Calculated properties

B3LYP-D4/C-PCM predicts that the third transition state in the aqueous cleavage of the Ge-Ge bond of GeH2(GeH3)-GeH3 (a cluster model of germanium) by F⁻ with NH4⁺ (3 further explicit waters, etchant at 1 mol/L, its parts already together, direct path with no adduct; at this point: H transfer) has a Ge-Ge distance (bond to the leaving group) of 4.374 Å and a magnitude of the imaginary frequency of 1361 cm-1.
DD-PBE0 predicts that a defect of charge +2 consisting of holes self-trapped as a peroxide in an amorphous oxide of indium, gallium and zinc in the atomic ratio 5:1:6 (on atoms within a few Å of an O site at the top of the valence band, originally bonded to Zn at 1.99 Å, Zn at 2.01 Å, In at 2.10 Å, Zn at 2.17 Å) (remark: a learned potential made the glass; not checked against measurements, and a related check on crystals missed; one site in one model) has a transition level below conduction band (+2/0) of 1.96 eV and a transition level above valence band (+2/0) of 1.01 eV.
r2SCAN with HSE06 band edges gives Mn on Ge's site in diamond-cubic Ge (space group Fd-3m) (in the growth that favours it most, with chemical potentials relative to the elements of -0.45 eV for Mn and 0 eV for Ge) (remark: an unsure finite-size correction; a lower state may be missing; the defect may not keep this charge in a larger cell; not checked against measurements) a formation energy with Fermi level at valence band top (charge +1) of 2.12 eV.
DFT-LDA predicts that a bilayer of WSSe (S-W-Se from the bottom) on MoSSe (Se-Mo-S from the bottom) in AbA CaC stacking (sites labeled bottom to top, uppercase for anions and lowercase for cations, strained to the same lattice parameter) (remark: not checked against measurements) has a valence band maximum relative to the vacuum above of -4.636 eV and a conduction band minimum relative to the vacuum above of -3.764 eV.
HSE06 ΔSCF on r2SCAN geometries predicts that an In atom (neighbours O at 2.05, 2.13, 2.17 and 2.20 Å; H at 1.82 Å; nearest metal In at 3.24 Å; 1.82 Å from the defect) at interstitial H (charge -1; as H on metal; nearest metals In at 1.8 Å, In at 2.0 Å, In at 2.5 Å, In at 3.3 Å and In at 3.7 Å) in In₂O₃ (amorphous) (remark: not checked against measurements; a learned potential made the glass; usually not the lowest form at this charge; without the cell's charged background, about 0.2 eV higher per unit of positive charge) has a core-level In 3d binding-energy shift (relative to its element's mean in the defect-free film) of -0.08 eV.
r²SCAN predicts that a Ga atom (neighbours O at 1.85, 1.86 and 1.91 Å; H at 1.54 Å; nearest metal Zn at 3.01 Å; 1.54 Å from the defect) at an O vacancy holding one H (charge -1; as H on metal; the missing O was bonded to 1 In, 1 Ga and 1 Zn; nearest metals Ga at 2.1 Å, Zn at 2.3 Å, Zn at 3.1 Å, In at 3.4 Å and Zn at 3.5 Å) in amorphous In-Ga-Zn-O (In:Ga:Zn = 1:3:6) (remark: such values missed their lab check; a learned potential made the glass; it may ionize in a larger cell; metals trap two of the electrons, and in HSE06 such forms are almost never as stable as charge +1) has a quadrupole coupling C_Q of ⁷¹Ga of -28.3 MHz and a field-gradient asymmetry η of 0.58.
rev-vdW-DF2 predicts that N in place of one Si atom 1.9 Å below the Si-terminated PtSi(011) surface (axes b < a < c, N relaxes off the site) (remark: this method missed its lab check on pure metals; metastable, as a structure with a displaced host atom lies lower; reference state: a whole plane shifted sideways, so it may depend on the slab's size) has a segregation energy (from the like site 5.1 Å deep, negative if this site is favored) of 0.02 eV.
transition-state theory on CCSD(T)//PBE0-D3(BJ) gives the gas-phase reaction Si(nPr)(OMe)3 → SiH(OMe)3 + propene (remark: not checked against measurements) a log10 of the high-pressure rate constant in s⁻¹ (200 °C) of -24.3, a log10 of the high-pressure rate constant in s⁻¹ (300 °C) of -17.8 and a log10 of the high-pressure rate constant in s⁻¹ (400 °C) of -13.2.
LAK ΔSCF on r2SCAN geometries gives an O atom (neighbours Zn at 1.93 Å (which has 4 O), Zn at 1.96 Å (4 O), In at 2.12 Å (5 O); 2.46 Å from the defect) at interstitial H (charge -1; as H on metal; nearest metals Zn at 1.6 Å, Zn at 1.7 Å, Zn at 2.7 Å, Zn at 2.8 Å and In at 2.8 Å) in In-Zn-O in the amorphous phase (In:Zn at. ratio 1:5) (remark: not checked against measurements; a learned potential made the glass; usually not the lowest form at this charge; without the cell's charged background, about 0.2 eV higher per unit of positive charge) a core-level O 1s binding-energy shift (relative to its element's mean in the defect-free film) of -0.41 eV.
transition-state theory on PBEsol gives a single Ru adatom on Ru(0001) with Si in a quarter of its top layer (remark: not checked against measurements; the added element's arrangement is assumed) a rate per path of hopping in the easiest direction (25 °C) of 2.7e-05 s⁻¹, a rate per path of hopping in the easiest direction (100 °C) of 0.074 s⁻¹, a rate per path of hopping in the easiest direction (250 °C) of 630 s⁻¹ and a rate per path of hopping in the easiest direction (400 °C) of 95000 s⁻¹.
r²SCAN predicts that silicon at the Σ5 (310)[001] symmetric tilt grain boundary in bcc molybdenum (substitutional at a Mo site 1.2 Å from the GB plane, one solute per 0.78 nm²) (remark: this method missed its lab check) has a segregation energy from a substitutional site in bulk Mo (negative if bound) of -0.58 eV.
rev-vdW-DF2 predicts that H/AlN(10-10) (single adatom, bare surface) (remark: the same calculation in r2SCAN+rVV10 missed its lab check on barriers) has a hopping diffusion barrier in the easiest direction of 1.533 eV and a hopping diffusion barrier in the second easiest direction of 1.644 eV.
harmonic transition-state theory on RPBE//rev-vdW-DF2 predicts that the step H₂O* + Cl* → HCl* + OH* on Mo₃Si(110) with Si termination has a log10 of the forward rate constant in s⁻¹ (200 °C, per site at unit coverages) of 8.3, a log10 of the forward rate constant in s⁻¹ (300 °C, per site at unit coverages) of 9.2, a log10 of the forward rate constant in s⁻¹ (400 °C, per site at unit coverages) of 9.9 and a log10 of the backward rate constant in s⁻¹ (300 °C, per site at unit coverages) of 11.2.
RPBE on rescaled rev-vdW-DF2 geometries predicts that Mg in place of one Co atom 0.9 Å below the Co/Si-terminated CoSi(100) surface (Mg relaxes off the site) (remark: the same calculation in rev-vdW-DF2 missed its lab check on pure metals) has a segregation energy (from the like site 4.3 Å deep, negative if this site is favored) of -1.48 eV.
ωB97M-V//ωB97X-D3(BJ) predicts that dissociative electron capture by gaseous PtBr(CO)₂ to give Pt(CO)₂ + Br⁻ (remark: not checked against measurements) has a thermochemical threshold energy at 0 K of -1.62 eV.
r²SCAN predicts that H_i defect in amorphous Ga-Zn oxide, cation ratio Ga:Zn = 1:5 (-1 charge, hydroxyl H on an O linked to Zn at 2.02, 2.06, 2.07 Å, next O at 1.5 Å from H) (remark: a learned potential made the glass; this method's wavenumbers just missed their lab check) has a harmonic O-H stretch wavenumber of 2679 cm-1, a O-H bond length of 1.017 Å and a Bader charge of H of 0.64 e.
transition-state theory on rev-vdW-DF2//r2SCAN+rVV10 predicts that the reaction O-H* + HfCp(NMe2)3 → O-Hf(C5H5)(NMe2)2* + HNMe2 (HfCp(NMe2)3 = (cyclopentadienyl)tris(dimethylamido)hafnium) at a full inhibitor layer of methanesulfonic acid (bound by MeSO3H + OH* → CH3SO3* + H2O; 4.2 per nm²) on amorphous HfO₂ with 6.7 OH per 100 Å² of surface (A = 1.19 nm², P = 10 Pa) (remark: not checked against measurements; a higher saddle may lie on the way; a product has no bond to the surface, and might desorb; a surface atom is drawn up, over an unknown barrier; an unconfirmed saddle; one patch of a glass that a learned potential made; with estimated vibrations) has a log10 of the net rate per site in s⁻¹, ignoring competing reactions (150 °C) of -35.1, a log10 of the net rate per site in s⁻¹, ignoring competing reactions (250 °C) of -29.8 and a log10 of the net rate per site in s⁻¹, ignoring competing reactions (350 °C) of -26.1.
transition-state theory on r2SCAN-D4//PBE0-D3(BJ) gives the gas-phase reaction SiH2Cl2 → SiHCl + HCl (remark: not checked against measurements; the saddle lies below the separated products) a log10 of the high-pressure rate constant in s⁻¹ (200 °C) of -16.7, a log10 of the high-pressure rate constant in s⁻¹ (300 °C) of -11.2 and a log10 of the high-pressure rate constant in s⁻¹ (400 °C) of -7.4.
transition-state theory on optB88-vdW//r2SCAN+rVV10 gives the reaction RuCp2 → Ru(C5H5)* + C5H5* (RuCp2 = bis(cyclopentadienyl)ruthenium) on bare (110) face of NiAl (A = 0.92 nm², P = 10 Pa) (remark: r2SCAN+rVV10 missed its lab check on sticking probabilities; a higher saddle may lie on the way; a lower path may exist; other bonds change too; the product can fall back, so it assumes a further step that takes 1 s; the saddle covers only part of the step; with estimated vibrations) a log10 of the net rate per site in s⁻¹, ignoring competing reactions (150 °C) of -11.1, a log10 of the net rate per site in s⁻¹, ignoring competing reactions (250 °C) of -8.9, a log10 of the net rate per site in s⁻¹, ignoring competing reactions (350 °C) of -8.4 and a log10 of the net rate per site in s⁻¹, ignoring competing reactions (450 °C) of -8.9.
HSE predicts that wurtzite ZnO doped with La (8.33% of cation sites), charge-compensated by cation vacancies (4.17% of cation sites) (fully relaxed, single Zn₄₂La₄O₄₈ SQS) (remark: not checked against measurements) has a lattice constant a of 3.271 Å and a lattice constant c of 5.318 Å.
binary-encounter-Bethe (BEB) theory on Hartree-Fock orbitals with an ωB97M-V threshold gives gaseous Rh(O2CH)3 (name: tris(formato)rhodium) (remark: not checked against measurements; its ionization threshold is unsure; Hartree-Fock's electronic state may differ from DFT's) a peak total electron-impact ionization cross section of 16.8 Å² and an electron energy at the peak of the ionization cross section of 100 eV.
HSE06-D3(BJ)//r2SCAN+rVV10 predicts that the reaction Sn (second layer) + Si (top layer) → Sn (top layer) + Si (second layer) (direct exchange between the top two layers; the two bonded atoms swap places directly, with no adatom or vacancy to help) on biaxially strained (+1.5%) clean Si(001)-(2×1) (surface cell area 2.44 nm²) (remark: not checked against measurements; a bare dimer is flat rather than buckled in some state; on this stretched face a flat dimer may be lower) has a reaction energy of -0.35 eV and a reaction energy (to the product, at the best site found) of -0.59 eV.
r²SCAN predicts that an O atom (bonded to 2 In and 1 Zn; 3.82 Å from the defect) at interstitial H (charge -1; as a hydroxyl; nearest metals Zn at 2.3 Å, Zn at 2.5 Å, In at 2.8 Å, In at 2.8 Å and Zn at 2.9 Å) in amorphous In-Ga-Zn-O (In:Ga:Zn = 3:1:2) (remark: such values missed their lab check; a learned potential made the glass; it may ionize in a larger cell; metals trap two of the electrons, and in HSE06 such forms are almost never as stable as charge +1) has a quadrupole coupling C_Q of ¹⁷O of 5.17 MHz and a field-gradient asymmetry η of 0.42.
B2GP-PLYP-D3(BJ)//ωB97X-D3(BJ) predicts that the gas-phase dissociation BCpCl2 → BCpCl + Cl (remark: not checked against measurements) has a bond dissociation energy at 0 K of 5.03 eV.
ωB97X-D3(BJ) gives the transition state for the insertion reaction VOCl₃ + SiH₂ → VO(SiH₂Cl)Cl₂ in the gas phase (singlet pathway) a V-Cl distance (breaking bond) of 2.17 Å, a V-Cl Mayer bond order (breaking bond) of 0.94, a V-Si distance (forming bond) of 3.54 Å, a V-Si Mayer bond order (forming bond) of 0.06, a Si-Cl distance (forming bond) of 2.54 Å and a Si-Cl Mayer bond order (forming bond) of 0.35.
r²SCAN gives a Ga atom (bonded to 4 O; 3.13 Å from the defect) at interstitial H (charge -1; as H on metal; nearest metals Zn at 1.6 Å, Zn at 1.9 Å, Ga at 2.2 Å, Ga at 3.0 Å and Ga at 3.1 Å) in Ga-Zn-O in the amorphous phase (Ga:Zn at. ratio 1:1) (remark: not checked against measurements; a learned potential made the glass; usually not the lowest form at this charge; without the cell's charged background, about 0.2 eV higher per unit of positive charge; with the core hole its sign may differ) an initial-state Ga 1s binding-energy shift (relative to its element's mean in the defect-free film) of 0.20 eV and an initial-state Ga 1s binding-energy shift (relative to the same atom without the defect) of 0.02 eV.
HSE06 on r2SCAN geometries predicts that an O atom (bonded to 2 In and 1 Zn; 3.70 Å from the defect) at interstitial H (charge -1; as H on metal; nearest metals In at 1.9 Å, In at 2.0 Å, In at 2.7 Å, Zn at 2.9 Å and In at 3.2 Å) in amorphous In-Ga-Zn-O (In:Ga:Zn = 3:1:1) (remark: such values missed their lab check; a learned potential made the glass; usually not the lowest form at this charge; includes a lasting rearrangement of the glass) has a quadrupole coupling C_Q of ¹⁷O of 5.55 MHz.
r2SCAN+rVV10 predicts that the ligand transfer F* + AlCl(CH3)2 → Cl* + AlF(CH3)2, which hands Cl to a top Ca atom (originally bonded to 7 F) on (111)-oriented CaF₂ surface (surface unit cell of 1.52 nm²) has a length of the new Cl-Ca bond in the product of 2.82 Å.
CCSD(T)//PBE0-D3(BJ) predicts that the gas-phase reaction Si(NMe2)(OMe)3 → SiH(OMe)3 + MeN=CH2 (remark: not checked against measurements; a structure keeps a stray imaginary mode) has an activation enthalpy at 298 K (one step) of 332.8 kJ/mol.
r²SCAN predicts that interstitial Ti in HfN (space group Fm-3m) has a Bader charge of Ti of 0.99 e, a magnetic moment of Ti of 0.0 μB, a relaxation volume of 22.4 Å³, a shortest Ti-N distance of 1.99 Å and a shortest Ti-Hf distance of 2.13 Å.
ωB97M-V//PBE0-D3(BJ) gives the gas-phase reaction Zn(tBu)Cl → ZnHCl + Me2C=CH2 (remark: not checked against measurements) a reaction enthalpy at 298 K of 71.3 kJ/mol, a Gibbs energy of reaction at 298 K and 1 bar of 23 kJ/mol, a Gibbs energy of reaction at 500 K and 1 bar of -11 kJ/mol and a Gibbs energy of reaction at 700 K and 1 bar of -45 kJ/mol.
transition-state theory on HSE06-D3(BJ)//r2SCAN+rVV10 predicts that the reaction [C4H10O3P]* + Ru(tmm)(CO)3 → [C4H10O3P]Ru(tmm)(CO)2* + CO (Ru(tmm)(CO)3 = tricarbonyl(trimethylenemethane)ruthenium) at a full inhibitor layer of butylphosphonic acid (bound by BuPO3H2 + OH* → PC4H10O3* + H2O; 3.4 per nm²), less one molecule per cell, on amorphous TiO₂ with 4.1 OH per 100 Å² of surface (A = 1.46 nm², P = 10 Pa) (remark: not checked against measurements; a lower path may exist; a spectator ligand has slipped on or left its metal; from a constrained structure, not a true saddle; one patch of a glass that a learned potential made; the constraint may raise the top; the reference layer relaxed to a lower form; the true top may be higher; with estimated vibrations) has a log10 of the net rate per site in s⁻¹, ignoring competing reactions (150 °C) of -18.2, a log10 of the net rate per site in s⁻¹, ignoring competing reactions (250 °C) of -14.9 and a log10 of the net rate per site in s⁻¹, ignoring competing reactions (350 °C) of -12.6.